Relaxed structures from a DFT study of these cases:
- bulk polar (Pca21) Hf0.5Zr0.5O2; ordered alloy, stress-free
- bulk fcc Pt; stress-free
- a shorted capacitor of polar (Pca21) Hf0.5Zr0.5O2 (111) between Pt(111) electrodes; 6 cation planes thick, ordered alloy, fcc Pt strained to fit the film, abrupt single-domain model

They can include metastable forms, forms that only their symmetry keeps from distorting, and reference structures, such as a clean host or a free molecule. Many lattices were held, and may come from another functional. Learned potentials proposed many of the starting structures, and made any amorphous part.

A periodic stack of film and electrode (12 Hf, 47 O, 35 Pt and 12 Zr atoms), relaxed in r2SCAN+rVV10 with its third lattice vector free:
106
Lattice="-3.4862 6.227 0 -7.2698 0 0 -1.9186 -2.5443 30.0902" pbc="T T T"
Hf -2.027 2.868 0.16
O -3.779 1.635 0.56
O -9.364 4.952 0.939
O -7.349 2.66 1.017
O -0.939 0.01 1.724
O -4.976 3.312 2.026
O -7.183 5.857 2.143
O -2.226 2.838 2.314
Hf -3.881 1.645 2.758
O -5.823 0.78 2.857
Zr -7.611 1.733 2.859
Zr -9.017 4.889 2.983
Hf -5.507 4.977 3.056
O -7.295 3.742 3.558
O -2.069 0.84 3.833
O -3.573 4.712 3.916
O -4.41 2.119 4.701
O -8.45 5.446 5.031
O -7.171 1.747 5.126
O -5.7 4.96 5.221
Hf -7.353 3.77 5.734
O -9.307 2.911 5.762
Zr -3.847 3.835 5.814
Zr -1.751 0.796 5.907
Hf -5.492 0.882 6.025
O -7.304 -0.376 6.497
O -5.56 2.986 6.801
O -3.545 0.614 6.9
O -7.909 4.248 7.659
O -8.424 1.364 7.964
O -3.399 3.833 8.062
O -5.691 0.877 8.189
Hf -7.355 -0.346 8.633
O -5.508 5.038 8.723
Zr -3.841 -0.287 8.794
Zr -5.216 2.899 8.892
Hf -8.986 3.001 8.987
O -3.487 1.721 9.511
O -9.094 5.106 9.701
O -7.052 2.816 9.869
O -7.87 0.163 10.588
O -4.735 3.453 10.929
O -3.421 -0.436 11.075
O -9.139 3.033 11.187
O -5.525 0.96 11.609
Zr -7.381 1.834 11.693
Hf -3.569 1.787 11.695
Zr -8.867 5.145 11.813
Hf -5.127 5.168 11.928
O -9.068 0.998 12.68
O -10.558 4.859 12.72
O -4.155 2.406 13.457
O -6.903 2.361 13.633
O -4.596 -0.636 13.685
O -5.55 4.957 13.914
O -9.07 3.263 14.546
Hf -5.32 1.13 14.726
O -7.067 0.016 14.757
Zr -10.946 4.149 14.779
Zr -8.773 1.188 14.861
Hf -7.184 4.099 14.892
O -3.402 0.962 15.435
O -5.355 3.07 15.539
Pt -7.891 2.16 17.336
Pt -3.868 -1.424 17.412
Pt -8.475 -0.503 17.391
Pt -9.949 3.964 17.428
Pt -5.854 0.369 17.476
Pt -3.229 1.235 17.546
Pt -5.291 3.074 17.614
Pt -7.218 -1.142 19.889
Pt -9.265 0.637 19.894
Pt -6.66 1.53 19.884
Pt -4.029 2.404 19.898
Pt -8.67 3.308 19.879
Pt -6.062 4.201 19.918
Pt -4.615 -0.26 19.974
Pt -3.524 -1.086 22.33
Pt -8.183 -0.186 22.256
Pt -10.215 1.587 22.27
Pt -7.571 2.463 22.273
Pt -4.962 3.357 22.281
Pt -9.623 4.248 22.284
Pt -5.558 0.678 22.362
Pt -2.477 -1.946 24.644
Pt -9.148 0.714 24.644
Pt -11.183 2.473 24.637
Pt -8.585 3.387 24.64
Pt -7.131 -1.077 24.656
Pt -6.544 1.604 24.675
Pt -4.517 -0.194 24.795
Pt -10.132 1.621 26.983
Pt -7.525 2.519 27.042
Pt -12.155 3.449 27.011
Pt -3.471 -1.064 27.115
Pt -8.07 -0.138 27.094
Pt -5.489 0.752 27.137
Pt -6.071 -1.943 27.165
O -10.142 1.575 29.009
O -3.367 -1.317 29.212
O -5.608 1.248 29.333
O -7.921 -1.727 29.661
O -7.775 2.383 29.924
Hf -5.821 3.271 29.893
Zr -9.636 3.303 30.022
Zr -7.446 0.26 30.065
